First-principles data

compound; space group; system; method; remark; change in work of separation per F solute atom vs. the undoped crystal, without surface relaxation [eV]; ideal cleavage strength (rigid separation, estimated at the opening where the r2SCAN stress peaks) [GPa]; estimated change in peak cohesive stress (σ_max − σ_max,pure)/σ_max,pure at the r2SCAN peak-traction opening [%]
Cu; Fm-3m; cleavage through a sheet of interstitial F in the (111) plane, 4.52 F per nm² or 1 per 4 primitive cells of the plane, neutral cell, cut between atomic planes 2.06 Å apart; PBEsol on rescaled r2SCAN geometries; not checked against measurements; -2.81; 9.24; -61.0
hexagonal elemental ruthenium; P6₃/mmc; cleavage through a sheet of interstitial F in the (0001) plane, 3.95 F atoms/nm² (1 per 4 primitive surface cells), charge-neutral supercell, cleaved between atomic layers 2.13 Å apart; PBEsol on rescaled r2SCAN geometries; not checked against measurements; -4.07; 26.9; -36.0